Computed values

| Compound | Symmetry | Case | Functional | Remark | Substitutional energy [eV] |
|---|---|---|---|---|---|
| delta-Pd2Al3 | P-3m1 | Si substituting for Pd, 1 in 18 | BLYP | doubtful: it includes the strain energy of another functional's geometry | 2.77 |
| cubic Co₂₁B₆Sn₂ | Fm-3m | copper-for-cobalt substitution (12-fold site), on 1 of 21 sublattice sites | PET-OMat-S (machine-learned potential) | - | 0.16 |
| CuCoGaO4 | Imma | Rh substituting for Co, 1 in 4 | DFT-r2SCAN | not the ground state; doubtful | 2.51 |
| tetragonal SnWV | I4/mmm | tantalum-for-vanadium substitution, on 1 of 10 sublattice sites | optB88-vdW | doubtful: it includes the strain energy of another functional's geometry | 0.29 |
| hexagonal Ir₃Mn | P-6m2 | molybdenum-for-manganese substitution, on 1 of 9 sublattice sites | DFT-r2SCAN | - | -0.79 |
| hexagonal TiZr₂C | P-6m2 | boron-for-carbon substitution, on 1 of 8 sublattice sites | SevenNet-l3i5 (machine-learned potential) | - | 1.13 |
| monoclinic PdGeSe₃ | C2/m | gallium-for-germanium substitution, on 1 of 6 sublattice sites | PET-OMat-S (machine-learned potential) | doubtful: it includes the strain energy of another functional's geometry | -0.23 |
| HfZr4NbN6 | P3m1 | O substituting for N (site 5 of 6), 1 in 18 | DFT-r2SCAN | - | -1.40 |
| Mg3Cd4S6Se | Cm | Cl substituting for S (site 2 of 6), 1 in 12 | DFT (LDA) | doubtful: it includes the strain energy of another functional's geometry | 0.98 |
| rhombohedral FeV₃Hf₂ | R-3m | tantalum-for-hafnium substitution, on 1 of 8 sublattice sites | DFT-r2SCAN | - | -0.25 |
| tetragonal Pd₅MgTe | P4/mmm | chlorine-for-tellurium substitution, on 1 of 4 sublattice sites | DFT-r2SCAN | - | 1.56 |
| monoclinic Nb₂PdSe₆ | C2/m | antimony-for-selenium substitution (site 2 of 3), on 1 of 30 sublattice sites | PET-OMat-S (machine-learned potential) | doubtful: it includes the strain energy of another functional's geometry | 1.49 |
| tetragonal Al₂Fe | P4/mmm | ruthenium-for-iron substitution, on 1 of 8 sublattice sites | SCAN+rVV10 | doubtful: it includes the strain energy of another functional's geometry | -0.97 |
| AgCuIn4 | Cccm | Ni substituting for Cu, 1 in 6 | DFT-r2SCAN | - | -0.28 |
| Cu3Au-type Ni₃Pt | - | manganese-for-nickel substitution, on 1 of 24 sublattice sites | DFT-PBEsol | - | -0.42 |
| monoclinic AlGa₂AsSb₂ | P2 | germanium-for-antimony substitution (site 3 of 3), on 1 of 8 sublattice sites | DFT-r2SCAN | - | 0.68 |